C7H5BrO2 in C2/c, no. 15 by r²SCAN + spin-orbit coupling -> hole-band spin splitting 0.00 meV, spin-splitting parameter α of the valence band 0.00 eV Å, SOC-induced conduction-band spin splitting 0.00 meV, conduction-band spin-splitting coefficient α 0.00 eV Å
ScMg2Au2Zn2 in R-3m, no. 166 by r²SCAN -> bare plasma frequency ωpl 4.59 eV, rms band velocity at the Fermi level 6.06 ×10⁵ m/s, ρλ 15.0 ×10⁻¹⁶ Ω m², minimum plasma frequency 2.75 eV, Drude plasma energy (maximum over directions) 5.27 eV, resistivity–mean free path product along the best axis 11.5 ×10⁻¹⁶ Ω m²
La5AsSe4 in I4/mmm by r²SCAN+rVV10 -> average QTAIM charge of La 1.57 e, average QTAIM charge of As -1.78 e, average QTAIM charge of Se -1.52 e
Y4Rh3Ge in Pmm2 by r²SCAN -> electric field gradient Vzz at Ge -0.76 ×10²¹ V/m², η of the EFG at Ge 0.18, magnitude of e²qQ/h at the Ge site 3.61 MHz, position of the highest-frequency peak in the germanium NQR spectrum 0.600 MHz
Hf2RuGe2 in P4/mbm, no. 127 by r²SCAN -> density of states at the Fermi energy including spin-orbit interaction 0.27 per eV per atom
BaGa2Cl8 in P2/c by r²SCAN + spin-orbit coupling -> electronic band gap at the r2SCAN+SOC level 5.02 eV
Nd3NiGaS7 in P6_3, no. 173 by r²SCAN -> electron effective mass m* 5.00 m_e
CrAs3 in Im-3, no. 204 by r²SCAN -> magnetic moment per atom 0.74 μB per atom